crystal, symmetry, case, theory, remark, result
Mg2Ni3P, R-3m, "Fuchs–Sondheimer p = 0, no grain-boundary scattering, averaged over orientations", r²SCAN + a Boltzmann size-effect model, not checked against measurements; its bulk resistivity comes from a calculation that missed its lab check, "ρ_film (5 nm, 295 K) 34.2 uOhm cm; ρ_film (10 nm, 295 K) 27.1 uOhm cm; ρ_film (20 nm, 295 K) 23.4 uOhm cm; ρ_film (50 nm, 295 K) 21.2 uOhm cm"
ZrSi2-type LuGe2, -, "Fuchs–Sondheimer p = 0, no grain-boundary scattering, averaged over orientations", r²SCAN + a Boltzmann size-effect model, not checked against measurements; its bulk resistivity comes from a calculation that missed its lab check, "ρ_film (5 nm, 295 K) 43.5 uOhm cm; ρ_film (10 nm, 295 K) 35.7 uOhm cm; ρ_film (20 nm, 295 K) 31.7 uOhm cm; ρ_film (50 nm, 295 K) 29.5 uOhm cm"
MgAu2Ga, P63/mmc, "(10-10) top surface, current in that plane and perpendicular to [-12-10], single crystal with fully diffuse surfaces", r²SCAN + a Boltzmann size-effect model, not checked against measurements; its bulk resistivity comes from a calculation that missed its lab check, "ρ_film (5 nm, 295 K) 42.7 uOhm cm; ρ_film (10 nm, 295 K) 32.4 uOhm cm; ρ_film (20 nm, 295 K) 26.2 uOhm cm"
L12 ScGa3, -, "Fuchs–Sondheimer p = 0, no grain-boundary scattering, averaged over orientations", r²SCAN + a Boltzmann size-effect model, not checked against measurements; its bulk resistivity comes from a calculation that missed its lab check, "ρ_film (5 nm, 295 K) 21.6 uOhm cm; ρ_film (10 nm, 295 K) 17.1 uOhm cm; ρ_film (20 nm, 295 K) 14.7 uOhm cm; ρ_film (50 nm, 295 K) 13.3 uOhm cm"